DFT results

pristine cobalt (0001) substrate, surface Co atom (bonded to 9 Co, and to F and Mo of the adsorbate; level with the adsorbate-free surface's top heavy atom) beside reacted MoF6 (split into F5Mo (on Co) and F (on Co)), at a coverage of 1.19/nm²
functional: r2SCAN+rVV10
remark: other products may be lower
Co-Co bond length (min): 2.34 Å
longest Co-Co bond distance: 2.56 Å
Co(surface)-F(adsorbate) bond distance: 2.19 Å
Co(surface)-Mo(adsorbate) bond distance: 2.46 Å

gas-phase reaction HfCp2Cl2 + C6H5OH → Hf(OC6H5)Cp2Cl + HCl, second reactant: a molecular model of a phenolic hydroxyl; surface modeled: an oxidised carbon mask, or a resist
functional: PW6B95-D3(BJ)//ωB97X-D3(BJ)
remark: not checked against measurements; the saddle lies below the separated products
ΔH‡(298 K) relative to separated reactants on the singlet surface: 17.8 kJ mol⁻¹

4H-silicon carbide, W replacing Si, 4H polytype, charge -1, spin 3/2, on the hexagonal site of Si, about C3v symmetry, nucleus: Si with 4 C at 1.85 to 1.90 Å, 3.11 Å from the atom with the most spin, mean of 6 alike
functional: DD-PBE0 on HSE06 geometries
integrated spin magnetization in the atom's Voronoi volume: 0.038 electrons

β-silicon nitride, Ti replacing Si adjacent to a N vacancy, charge -2, spin 1/2, on the N site with 3 Si at a mean 1.74 Å, about Cs symmetry, nucleus: Ti with 3 N at 2.00 to 2.02 Å, part of the defect and with the most spin
functional: HSE06
remark: transition-metal guests' couplings missed their lab check; much of the isotropic part may be the PAW potential's error; the orbital term is left out, and may be large
⁴⁷Ti principal hyperfine coupling constant (smallest in magnitude): 4.28 MHz
⁴⁷Ti principal hyperfine coupling constant (intermediate in magnitude): 31.0 MHz
principal titanium-47 hyperfine parameter of greatest magnitude: 48.3 MHz
a_iso^core(⁴⁷Ti): 45.9 MHz

loss of Br⁻ from SiClBrI2 on gas-phase electron attachment to leave neutral SiClI2
functional: B2GP-PLYP-D3(BJ)//ωB97X-D3(BJ)
remark: not checked against measurements
thermochemical threshold at 0 K: 0.40 eV

a-InGaZnO4 model prepared by cooling at 270 K/ps, Ga atom (bonded to 4 O; to 5 O without the defect; 2.14 Å from the defect) at an O vacancy (charge 0; the missing O was bonded to 1 In and 2 Ga; nearest metals Ga at 1.7 Å, In at 2.0 Å, Ga at 2.1 Å, Ga at 3.0 Å and Zn at 3.3 Å)
functional: r2SCAN
remark: not checked against measurements; a learned potential made the glass; with the core hole its sign may differ
ΔE_B(Ga 1s, initial state) with respect to the pristine-film Ga average: 0.07 eV
Ga 1s BE shift (initial state only, same atom, defective minus pristine): 0.09 eV

amorphous In-Zn oxide (In:Zn = 1:2), 12 O atoms (those within 4 Å of the defect) at an O vacancy (charge 0; the missing O was bonded to 3 In and 1 Zn; nearest metals In at 1.2 Å, Zn at 2.1 Å, In at 2.3 Å, In at 3.1 Å and In at 3.2 Å)
functional: r2SCAN
remark: not checked against measurements; a learned potential made the glass; the structure isn't a minimum in HSE06
mean initial-state ΔE_B(O 1s) relative to the same atoms with no defect: 0.07 eV

Ti(cyclo[CCHCHCHCH])Cl3 adsorbed on Al-terminated Al3Ti(110)
functional: rev-vdW-DF2
smallest bond length between Ti of the adsorbate and Al of the surface: 2.80 Å
shortest Ti-Ti bond length at the adsorbate/surface interface: 2.83 Å
smallest bond length between C of the adsorbate and Al of the surface: 2.10 Å
smallest bond length between Cl of the adsorbate and Al of the surface: 2.33 Å
r(Ti–C) within the adsorbate: 2.19 Å
longest C–C bond in the adsorbed species: 1.48 Å

amorphous GaZnO_x (Ga/Zn = 1/1), O atom (neighbours Ga at 1.85 Å (which has 4 O), Ga at 1.86 Å (5 O), Ga at 1.96 Å (4 O); 2.92 Å from the defect) at an O vacancy (charge +1; the missing O was bonded to 2 Ga and 1 Zn; nearest metals Ga at 1.8 Å, Ga at 1.9 Å, Zn at 2.6 Å, Ga at 3.5 Å and Ga at 3.8 Å)
functional: HSE06 on r2SCAN geometries
remark: a learned potential made the glass; this form is never the stable one in HSE06
s-orbital spin population in the atom's PAW sphere: 0.004 electrons
p-projected spin density integrated over the atomic PAW sphere: 0.048 electrons

OH-terminated a-WO3 (4.1 OH/nm²) as a model for tungsten native oxide, reaction Hf(NO3)4 → Hf(NO3)3* + NO3*, 1.46 nm² supercell, gas pressure 10 Pa
functional: transition-state theory on HSE06-D3(BJ)//r2SCAN+rVV10
remark: r2SCAN+rVV10 missed its lab check on sticking probabilities; one patch of a glass that a learned potential made; the product can fall back, so it assumes a further step that takes 1 s; the saddle covers only part of the step; with estimated vibrations
log10 of the net rate per site in s⁻¹ at 150 °C, for this reaction in the absence of competing ones: -4.2
log10 of the net rate per site in s⁻¹ at 250 °C, for this reaction in the absence of competing ones: -5.7
log10 of the net rate per site in s⁻¹ at 350 °C, for this reaction in the absence of competing ones: -7.1
log10 of the net rate per site in s⁻¹ at 450 °C, for this reaction in the absence of competing ones: -8.1

Rh2P (Fm-3m)
functional: PBEsol
remark: not checked against measurements
total Fermi surface area, summed over both spins: 32.1 Å⁻²
average Fermi velocity: 9.00 ×10⁵ m/s
Fermi-level DOS per atom: 0.307 states/(eV atom)

reaction Ti(CH3CH(CH3)O)(CH3C(CH3)O)* → Ti(CH3CH(CH3)O)* + CH3C(CH3)O* on Si-terminated C49-TiSi2(021) (axes a < c < b)
functional: optB88-vdW//rev-vdW-DF2
remark: this method puts whole depositions too far uphill; the surface itself rearranges
reaction energy with each species adsorbed separately: 0.59 eV

the gas-phase dissociative ionization e⁻ + SiFClI2 → SiFClI + I⁺ + 2 e⁻
functional: CCSD(T)//ωB97X-D3(BJ)
remark: not checked against measurements
thermochemical threshold at 0 K: 13.31 eV

TiN (titanium nitride) (Fm-3m, no. 225), densely packed B-step with triangular microfacets on the N termination of the (111) surface, unreconstructed, one layer high, from the vicinal (553) surface with terraces 11.2 Å wide, second lowest-energy edge termination in PBEsol at midway chemical potentials, whose least coordinated atom is N with 2 neighbours, with 0.33 more N atoms per period than the crystal and its terraces would have, mean over the N atoms with 3 neighbours within 2.53 Å
functional: PBEsol
displacement u_⊥ from the bulk lattice site (normal to the vicinal plane, positive outwards): -0.19 Å
average bond length change relative to bulk: -9.4 %

reaction cyclo[CH2CH2CH2CH2CH2CH]* → cyclo[CH2CH2CH2CH2CHCH]* + H* on Si-terminated TiSi(210) (axes b < c < a)
functional: RPBE//rev-vdW-DF2
energy barrier for the surface reaction from the adsorbed initial state: 0.78 eV

one Ti atom on free-standing monolayer 1H-MoS2 with O in place of both S atoms of one column
functional: HSE06+rVV10 on r2SCAN+rVV10 geometries
remark: the same calculation in r2SCAN+rVV10 missed its lab check
energy at the top of the pass-through barrier, relative to the atom far from the sheet: -1.48 eV
energy change from an adatom on the pristine sheet to the transition state for crossing the sheet: 0.74 eV

monoclinic gallium oxide, interstitial C atom, charge state 0, 3-fold coordinated O site, C1 symmetry
functional: PBEsol at r2SCAN's lattice
length of the defect's C-O bond: 1.258 Å

Au2ScAl (Fm-3m)
functional: RPBE + Boltzmann transport
remark: the same calculation in r2SCAN missed its lab check; the phonons aren't converged; the lattice has imaginary phonons at 295 K in one or more functionals; the mean free path is too short for Boltzmann transport to be reliable
phonon-limited electron mean free path at 295 K, calculated as ρλ divided by the phonon-limited resistivity: 3.16 nm
current-weighted electron MFP at 295 K: 3.51 nm

gas-phase dissociative ionization e⁻ + Ta(NtBu)(NH2)2 → Ta(NH2)2⁺ + NtBu + 2 e⁻
functional: r2SCAN-D4//ωB97X-D3(BJ)
remark: not checked against measurements; a ground state's spin is unsure
thermochemical threshold at 0 K: 12.22 eV

ZrCp(NMe2)3 adsorbed on bare Ni(111), molecular adsorbate, areal density 1.20 nm⁻²
functional: r2SCAN+rVV10
surface deformation energy: 0.89 eV
adsorbate distortion energy: 1.11 eV
adsorbate-slab interaction energy, excluding deformation energies: -4.41 eV
E_ads,nl (nonlocal dispersion part of the adsorption energy): -1.43 eV

reaction Mo(N(CH3)2)2* + H* → Mo(N(CH3)2)* + HN(CH3)2* on Mo/N-terminated β-Mo2N(001)
functional: rev-vdW-DF2
remark: the saddle is only one stage's, and another may be higher; DFT didn't follow the whole path
Mo-N separation at the saddle point for the dissociating bond: 2.67 Å
N-H separation at the saddle point for the nascent bond: 1.04 Å
ν‡ (magnitude of the imaginary frequency, fixed slab): 91 cm-1
net atomic Bader charges summed over the adsorbate in the transition state: -0.10 e
ΔZPE‡ (forward): 0.16 eV

unsupported (100) nanosheet comprising 8 cationic layers of t-HfO2 (P42/nmc), top and bottom surfaces each with 1 × (3 O removed, 2 N put in their place) per 37 Å² in-plane cell, indices in the 3.6 × 3.6 × 5.2 Å basis
functional: r2SCAN+rVV10
remark: not checked against measurements; it may have no barrier to the lower form; only metastable
mean bond length of N bound to 4 cations (inside the film): 2.14 Å
mean Bader charge of N bound to 4 cations (inside the film): -1.69 e

Sb substituting for Si at the coincidence interface of C54 TiSi2(001) with Si-terminated 3C-SiC(111), solute density one per 0.59 nm², 3:7 coincidence cell, 10.7° rotation, SiC strained by 1.6% and 1%, cell setting with a shortest and c longest
functional: PBEsol
remark: the same calculation in r2SCAN missed its lab check; an idealized interface, with no sites tried inside the SiC; includes a transfer of charge that parted faces wouldn't have
Rice-Wang ΔW_sep per solute, solute retained on the cleaved SiC surface (< 0 embrittling): -1.67 eV

krypton–gold neutral-atom pair in isolation, lowest state found, classical two-body scattering using the repulsive portion of V(R), COM collision energy
functional: scalar-relativistic r2SCAN
remark: not checked against measurements
σ_MT(E = 100 eV): 5.10 Å²
σ_MT(E = 300 eV): 3.32 Å²
σ_MT(E = 1000 eV): 1.91 Å²
σ_MT(E = 3000 eV): 1.05 Å²

ZnO in the P63mc structure containing 5.9×10²⁰ hafnium impurities per cubic centimeter on 1.39% of the zinc lattice positions, regularly spaced neutral dopants, constrained to the pristine r2SCAN cell, no SO coupling
functional: r2SCAN
remark: not checked against measurements
Fermi level relative to the conduction band minimum in the rigid-band model of the undoped host with the same number of electrons: 1.216 eV
N(E_F) of the undoped host with rigid bands filled to the same electron concentration: 2e+21 per eV per cm³

Σ59 (553)[1-10] symmetric tilt grain boundary in fcc Ag
functional: r2SCAN
min. Ag-Ag interatomic distance, d_min: 2.71 Å

NbPdSi (Pnma, no. 62), r2SCAN-relaxed structure, b < a < c
functional: r2SCAN
average Fermi velocity: 3.04 ×10⁵ m/s

face-centered tetragonal indium, orientation-averaged, single crystal, diffuse surface scattering (p = 0)
functional: PBEsol + a Boltzmann size-effect model
film resistivity ρ at t = 5 nm, T = 295 K: 13.9 uOhm cm
film resistivity ρ at t = 10 nm, T = 295 K: 10.5 uOhm cm
film resistivity ρ at t = 20 nm, T = 295 K: 8.73 uOhm cm
film resistivity ρ at t = 50 nm, T = 295 K: 7.66 uOhm cm

bare cubic TaN(100), distorted, Si atom (bonded to N of the surface) of reacted SiH4 (split into SiH2 (on N and Ta) and 2 × H (on Ta)), coverage 0.65 per nm²
functional: PBEsol ΔSCF on r2SCAN+rVV10 geometries
remark: its lab check passed, but had no case like this; the thin slab distorts; the surface is metastable, as it has a lower form; the slab is probably too thin, so it may be 0.4 eV off; other products may be lower
Si 2p3/2 XPS peak position on a Fermi-referenced binding-energy scale calibrated with one measured line: 100.84 eV

bare (110)-oriented GaP surface, recoil ejection of P from the surface, P knocked outward at 0° to the surface normal, starting 0.01 Å below the highest atom, 3 P-Ga bonds to the substrate, 1.25 nm² supercell at 0 K
functional: RPBE on r2SCAN geometries
remark: not checked against measurements
E_removal (neutral P to infinite separation, unrelaxed): 5.57 eV

wurtzite ZnO (P63mc), In on Zn's site next to a vacancy of Zn, charge 0, spin 1/2, about C1 symmetry, nucleus: O with 4 Zn at 1.96 to 1.99 Å, 3.01 Å from the atom with the most spin
functional: HSE06
¹⁷O isotropic hyperfine coupling constant: -4.21 MHz
¹⁷O anisotropic hfi parameter (A∥ − a)/2: -5.67 MHz
quadrupolar coupling constant χ of oxygen-17: -0.55 MHz
EFG asymmetry parameter η: 0.54
integrated spin magnetization in the atom's Voronoi volume: 0.030 electrons
s-orbital spin population in the atom's PAW sphere: 0.001 electrons

B-doped Σ3 (111)[1-10] symmetric tilt grain boundary of fcc Cu, solute coverage of one atom per 0.66 nm²
functional: RPBE
remark: only its sign in r2SCAN was checked against measurements
effect of solute on work of separation, per solute atom, Rice-Wang (positive = cohesion-enhancing, negative = embrittling), ground-state solute site on either fracture surface: -0.23 eV